{"compound": "Fe6ZnGe6", "space_group": "No. 191", "method": "r²SCAN", "germanium 4p occupation number per atom": 3.0, "mean energy of the filled germanium 4p states measured from the Fermi level [eV]": -4.11}
{"compound": "Dy2O2(CN2)", "space_group": "No. 164", "method": "r²SCAN", "EFG Vzz (N) [×10²¹ V/m²]": 1.51, "N-site field-gradient asymmetry parameter": 0.00, "abs(CQ) for N [MHz]": 0.746, "highest N NQR frequency [MHz]": 0.560}
{"compound": "CsAgRuCl6", "space_group": "No. 5", "method": "r2SCAN+rVV10", "AFM ordering temperature (TN) [K]": 14, "T_ord (mean field) [K]": 27, "paramagnetic Curie–Weiss temperature [K]": -29, "magnon energy bandwidth [meV]": 7.4, "largest spin-wave velocity [km s⁻¹]": 6.0, "lowest magnon propagation speed [km s⁻¹]": 0.97}
{"compound": "NpO2", "space_group": "Fm-3m", "method": "r2SCAN+U", "magnetic moment per atom [μB/atom]": 1.00}